DFT results

Within PBEsol+DMFT, MoGaOBr4 (C2) is found to have a largest lasting moment of a d shell in the paramagnet of 0.891 μB and a largest instantaneous moment of a d shell of 1.763 μB.
Co7Cu (Fm-3m, No. 225) was studied in PBEsol+DMFT, where its largest lasting moment of a d shell in the paramagnet equals 0.901 μB, its largest instantaneous moment of a d shell equals 1.642 μB and its mass enhancement of the quasiparticles equals 2.616.
Within PBEsol+DMFT, IrRh7 (Fm-3m, No. 225) is found to have a largest lasting moment of a d shell in the paramagnet of 0.136 μB, a largest instantaneous moment of a d shell of 1.316 μB and a mass enhancement of the quasiparticles of 1.194.
AgRh2Zn3 (P4/mmm, No. 123) was studied in PBEsol+DMFT, where its largest lasting moment of a d shell in the paramagnet equals 0.031 μB, its largest instantaneous moment of a d shell equals 1.045 μB and its mass enhancement of the quasiparticles equals 1.090.
Within PBEsol+DMFT, InMn2Sn (P4/mmm, No. 123) (remark: not the ground state) is found to have a largest lasting moment of a d shell in the paramagnet of 3.066 μB and a largest instantaneous moment of a d shell of 3.306 μB.
GaNb (Cmcm, No. 63) ((010) plane strained biaxially by -1.5%, remaining dimensions unchanged) was studied in PBEsol+DMFT, where its largest lasting moment of a d shell in the paramagnet equals 0.076 μB, its largest instantaneous moment of a d shell equals 1.730 μB and its mass enhancement of the quasiparticles equals 1.108.
Within PBEsol+DMFT, HfNbNi (Ima2) is found to have a largest lasting moment of a d shell in the paramagnet of 0.158 μB, a largest instantaneous moment of a d shell of 1.768 μB and a mass enhancement of the quasiparticles of 1.117.
Zr2Ti2PbSn (I4mm) was studied in PBEsol+DMFT, where its largest lasting moment of a d shell in the paramagnet equals 0.481 μB, its largest instantaneous moment of a d shell equals 1.711 μB and its mass enhancement of the quasiparticles equals 1.391.
Within PBEsol+DMFT, CrAs2 (C2/m) (+4.5% uniaxial strain along [001]) is found to have a largest lasting moment of a d shell in the paramagnet of 0.396 μB, a largest instantaneous moment of a d shell of 2.014 μB and a mass enhancement of the quasiparticles of 1.373.
Within PBEsol+DMFT, PtRh (P4/mmm, No. 123) is found to have a largest lasting moment of a d shell in the paramagnet of 0.205 μB, a largest instantaneous moment of a d shell of 1.307 μB and a mass enhancement of the quasiparticles of 1.165.
Within PBEsol+DMFT, As4Cu3ReV4 (I4mm, No. 107) is found to have a largest lasting moment of a d shell in the paramagnet of 0.251 μB, a largest instantaneous moment of a d shell of 1.843 μB and a mass enhancement of the quasiparticles of 1.238.
Rh3IrAl4 (P4/mmm) was studied in PBEsol+DMFT, where its largest lasting moment of a d shell in the paramagnet equals 0.066 μB, its largest instantaneous moment of a d shell equals 1.120 μB and its mass enhancement of the quasiparticles equals 1.063.
NiW3B4 (Cm) was studied in PBEsol+DMFT, where its largest lasting moment of a d shell in the paramagnet equals 0.057 μB, its largest instantaneous moment of a d shell equals 1.046 μB and its mass enhancement of the quasiparticles equals 1.082.
Within PBEsol+DMFT, 3R-AlCuO2 (uniaxial strain ε = +1% along [0001]) is found to have a largest lasting moment of a d shell in the paramagnet of 0.002 μB and a largest instantaneous moment of a d shell of 0.359 μB.
AsCPV2 (P2/m, No. 10) was studied in PBEsol+DMFT, where its largest lasting moment of a d shell in the paramagnet equals 0.127 μB, its largest instantaneous moment of a d shell equals 1.776 μB and its mass enhancement of the quasiparticles equals 1.143.
Within PBEsol+DMFT, Fe2Re2ScTi (Imm2, No. 44) is found to have a largest lasting moment of a d shell in the paramagnet of 0.975 μB, a largest instantaneous moment of a d shell of 2.030 μB and a mass enhancement of the quasiparticles of 1.862.